Computed values

| crystal | space group | theory | remark | ΔE_f [eV atom⁻¹] |
|---|---|---|---|---|
| SnSSe | C2/m | LDA | doubtful: it includes the strain energy of another functional's geometry | -0.42 |